First-principles data

ωB97X-D3(BJ) run on addition channel of the gas-phase VOCl3 + SiH2Cl2 reaction leading to V(SiH2ClO)Cl4 finished: Hirshfeld charge on V in the product = 0.43 e, Hirshfeld charge on Si in the product = 0.42 e